Simulation summary

HSE06 hybrid DFT gives antimony at the arsenic position (next to 4 Y and 2 Zr) in Y3ZrAs4 [Cmmm] (1 in 16) a density of states within about 0.4 eV of the Fermi level of 0.215 states/eV per atom.